Calculated properties

[DFT (r2SCAN)] Mn3O2F4 in P42/mnm: largest local spin magnetic moment μ_spin = 4.530 Bohr magnetons
[DFT-PBEsol] CaS4Ti2 in P2/m: enthalpy of formation = -1.67 eV/atom